DFT results

- BePb₃S₄ in #121: PET-OMAD-S (machine-learned potential) enthalpy of formation -0.43 eV per atom
- Ga2Al4AsP5 in P3m1: DFT (LDA) enthalpy of formation -0.51 eV per atom
- Ca₃LuNP₂ in #71: MACE-MPA-0+D3(BJ) (machine-learned potential) enthalpy of formation -1.32 eV per atom
- Cs3K3Sb2 in R-3m: MACE-MPA-0 (machine-learned potential) enthalpy of formation -0.25 eV per atom
- LaCsSeTe in #160: DFT-PBEsol enthalpy of formation -1.62 eV per atom
- Pb₃SnSe₂Te₂ in #99: SCAN (remark: doubtful: it includes the strain energy of another functional's geometry) enthalpy of formation -0.42 eV per atom
- Ta₂Sn₃Se₁₀ in #164: rev-vdW-DF2 enthalpy of formation -0.47 eV per atom
- ScBi3Ru2O9 in C2/m: DFT-HSE06 (remark: doubtful: it includes the strain energy of another functional's geometry) enthalpy of formation -1.23 eV per atom
- ordered LiAlSe₀.₅Te₁.₅ in #5: DFT-r2SCAN enthalpy of formation -0.96 eV per atom
- Ag2CuPbSe4 in I-4: DFT-r2SCAN enthalpy of formation -0.20 eV per atom
- LaCu₂Ga in #194: PET-OMat-S (machine-learned potential) enthalpy of formation -0.35 eV per atom
- 1T-germanium disulphide: DFT (LDA) (remark: doubtful: it includes the strain energy of another functional's geometry) enthalpy of formation -0.36 eV per atom; vs lab value: GeS2 (phase not stated): formation enthalpy -125.4 kJ/mol (298 K)
- La₄GePTe₂ in #74, Imma ordered phase, 62% dissimilar pairs: SOGGA (remark: doubtful: it includes the strain energy of another functional's geometry) enthalpy of formation -1.40 eV per atom
- GaAl₂P₂As in #156: DFT-PBEsol enthalpy of formation -0.47 eV per atom
- Pd3PtTe6 in R3m: MS-PBEl (remark: doubtful: it includes the strain energy of another functional's geometry) enthalpy of formation -0.39 eV per atom
- Y₂Zr₂S₇ in #12: DFT-PBEsol enthalpy of formation -1.66 eV per atom